{"formula": "Cr2S2Se", "case": "two-dimensional structure", "xc": "hybrid DFT (HSE06)", "net magnetic moment μ [Bohr magnetons per atom]": 1.20}